Crystal & Symmetry & Method & Result \\
\hline
tetragonal V$_4$Cr$_3$Fe & P4/mmm & r2SCAN & absorption cross section per particle volume (C$_{abs}$/V) for a small sphere immersed in water, 400 to 700 nm 7.9 μm²/μm³; absorption cross section per particle volume (C$_{abs}$/V) for a small sphere immersed in water, 700 to 1350 nm 5.0 μm²/μm³ \\
tetragonal HoZrSb & I4/mmm & r2SCAN+rVV10 & total spin magnetization (SOC included, 4f moments excluded) 0.09 μB per formula unit \\
LaRuAl5 & P4/mmm & r2SCAN & reflectance (λ = 450 nm) 50 %; reflectance (λ = 550 nm) 47 %; reflectance (λ = 633 nm) 48 %; reflectance (λ = 650 nm) 49 % \\
rhombohedral SrHf$_4$(PO$_4$)$_6$ & R$\bar{3}$ & r2SCAN & bulk modulus B$_0$ 64 GPa \\